formula & space group & method & result \\
\hline
ordered CdSe$_{0.5}$S$_{0.5}$ & Pna2$_1$, No. 33 & r²SCAN & density 5.15 g/cc; decomposition energy (negative if stable) 2 meV per atom; cohesive energy 2.69 eV atom⁻¹ \\
ordered SnAs$_{1.5}$P$_{0.5}$ & Imm2, No. 44 & r²SCAN & density 5.05 g/cc; decomposition energy (negative if stable) 24 meV per atom; cohesive energy 3.11 eV atom⁻¹ \\
TiCu$_3$Si$_2$ & P4/nmm, No. 129 & r²SCAN & density 6.35 g/cc; decomposition energy (negative if stable) 45 meV per atom; cohesive energy 4.56 eV atom⁻¹; density of states at the Fermi level 0.36 per eV per atom \\
ZrSnO$_4$ & Cmmm, No. 65 & r²SCAN & density 6.06 g/cc; decomposition energy (negative if stable) 41 meV per atom; cohesive energy 6.15 eV atom⁻¹ \\